- 4H-SiC [P6_3mc], Mn dopant on a Si site, 4H polytype, quasi-cubic (k) Si site, charge -2, 5 unpaired electrons, no free-carrier scattering, 1e20 defects/cm³, averaged over directions: PBEsol (partly with r2SCAN force constants) + T-matrix and Boltzmann transport (remark: the same calculation in r2SCAN missed its lab check on dopants that give free carriers; the defect's scattering is probably a little low; leaves out scattering by the defect's spin or reorientation) lattice thermal conductivity at 300 K (with only the defect's force-constant change) 262 W/(m K)